Calculated properties

Task: estimate the DFT (PBE) result for ordered Ta0.5Nb2.5CN2 in #8.
Answer: mean bond length at the Ta site for 3-fold coordination 2.180 Å and mean bond length at the Nb site for 3-fold coordination 2.139 Å